DFT results

At the r²SCAN level, monoclinic CrSbS2 [P21/m, monoclinic] shows an average volume per atom of 21 Å³/atom. At the r2SCAN+rVV10 shifted to the HSE06 gap level, monoclinic TlAg2CdCl8 [P2/m, monoclinic] shows a long-wavelength refractive index of 3.06, a high-frequency relative permittivity of 9.38, a real refractive index (589 nm) of 2.45, a birefringence Δn at long wavelengths of 2.233, a birefringence at a wavelength of 589 nm of 1.334 and a direct absorption onset at α = 1 μm⁻¹ of 0.61 eV. At the r²SCAN level, monoclinic La4PdPt2 [C2/m, monoclinic] shows a DOS at E_F with SOC of 0.66 per eV per atom. According to r²SCAN, the 193Ir Mössbauer effect in orthorhombic CaIr5Zn7 [Imm2, orthorhombic] has a mean isomer shift δ with respect to metallic iridium of 0.03 mm/s. At the r2SCAN+rVV10 level, orthorhombic Tl2U2Se5 [Cmce, orthorhombic] shows an E_hull of 9 meV/atom, a cohesive energy E_c of 4.54 eV/atom and a ρ of 8.51 g/cc. At the r2SCAN+rVV10 level, tetragonal Fr4Ca3Cl10 [I4/mmm, tetragonal] shows a formation energy of -2.6 eV/atom. At the r²SCAN level, monoclinic Au6Ge2Bi [C2/m, monoclinic] shows a calculated band gap including spin-orbit coupling of 0.00 eV. At the r2SCAN+U shifted to the HSE06 gap level, triclinic V4O5F7 [P1, triclinic] shows a direct absorption onset at α = 1 μm⁻¹ of 3.19 eV, a calculated onset–gap separation (E_onset − E_gap) of 0.14 eV, a direct absorption onset at α = 10 μm⁻¹ of 3.24 eV, an α at 589 nm (direct transitions only) of 0.00 per μm and a theoretical maximum power conversion efficiency of a 0.5 μm thick solar cell from direct absorption of 2.8 %.